crystal; symmetry; functional; result
FeLi2F5; #15; r2SCAN+U; "√⟨u²⟩ per Cartesian component for Li at 0 K 0.091 angstrom; √⟨u²⟩ per Cartesian component for Fe at 0 K 0.042 angstrom; √⟨u²⟩ per Cartesian component for F at 0 K 0.064 angstrom"
2H-CuFeO2; P63/mmc; r2SCAN+U; "√⟨u²⟩ per Cartesian component for Cu at 0 K 0.050 angstrom; √⟨u²⟩ per Cartesian component for Fe at 0 K 0.040 angstrom; √⟨u²⟩ per Cartesian component for O at 0 K 0.053 angstrom"
perovskite calcium iridate; -; r2SCAN; "√⟨u²⟩ per Cartesian component for Ca at 0 K 0.047 angstrom; √⟨u²⟩ per Cartesian component for Ir at 0 K 0.025 angstrom; √⟨u²⟩ per Cartesian component for O at 0 K 0.055 angstrom"
RbLa9Ir4O24; I4/m; r2SCAN; "√⟨u²⟩ per Cartesian component for Rb at 0 K 0.055 angstrom; √⟨u²⟩ per Cartesian component for La at 0 K 0.035 angstrom; √⟨u²⟩ per Cartesian component for Ir at 0 K 0.027 angstrom; √⟨u²⟩ per Cartesian component for O at 0 K 0.060 angstrom"
WAlCa2O6; #14; r2SCAN+U; "√⟨u²⟩ per Cartesian component for Ca at 0 K 0.048 angstrom; √⟨u²⟩ per Cartesian component for Al at 0 K 0.043 angstrom; √⟨u²⟩ per Cartesian component for W at 0 K 0.025 angstrom; √⟨u²⟩ per Cartesian component for O at 0 K 0.055 angstrom"
BiScO3; R3c; r2SCAN; "√⟨u²⟩ per Cartesian component for Bi at 0 K 0.033 angstrom; √⟨u²⟩ per Cartesian component for Sc at 0 K 0.040 angstrom; √⟨u²⟩ per Cartesian component for O at 0 K 0.059 angstrom"
GeSi7O16; P3121; r2SCAN; "√⟨u²⟩ per Cartesian component for Ge at 0 K 0.037 angstrom; √⟨u²⟩ per Cartesian component for Si at 0 K 0.042 angstrom; √⟨u²⟩ per Cartesian component for O at 0 K 0.060 angstrom"
VB2O4; #15; r2SCAN+U; "√⟨u²⟩ per Cartesian component for V at 0 K 0.037 angstrom; √⟨u²⟩ per Cartesian component for B at 0 K 0.048 angstrom; √⟨u²⟩ per Cartesian component for O at 0 K 0.047 angstrom"